DFT results

Hf2InO7Y (Imma, no. 74) by HISS -> computed direct gap Eg,dir 3.729 eV